DFT results

formula	space group	method	V/N [Å³/atom]
GeSiAs	R-3m	r2SCAN+D4	22.9